Crystal & Case & Functional & Result \\
\hline
gaseous GaH⁺ & doublet, cation of: gallium monohydride & ωB97X-D3(BJ) & Ga-H distance 1.642 Å \\
gaseous GaH3(OMe2) & name: (dimethyl ether)trihydridogallium & ωB97X-D3(BJ) & Ga-H distance (center to ligand) 1.576 Å; Ga-O distance 2.133 Å; smallest H-Ga-H angle 118 degrees; largest H-Ga-H angle 120 degrees; smallest H-Ga-O angle 96 degrees; largest H-Ga-O angle 98 degrees \\
gaseous GaHMe2 & - & PBE0-D3(BJ) & Ga-H distance (centre to ligand) 1.565 Å; Ga-C distance (centre to ligand) 1.959 Å; intrinsic atomic orbital charge on the central Ga 0.80 e; Bader charge on the central Ga 1.27 e \\
vapor-phase ligand metathesis of Ga(C2H5)3 with AlH3 giving GaH(C2H5)2 and AlH2(C2H5) & - & ωB97X-D3(BJ) & Ga-H distance (new bond in the first product) 1.58 Å; Ga-H Mayer bond order (new bond in the first product) 0.95; Hirshfeld charge on the Ga in the first product 0.46 e; Al-C distance (new bond in the second product) 1.95 Å; Al-C Mayer bond order (new bond in the second product) 1.03; Hirshfeld charge on the Al in the second product 0.51 e \\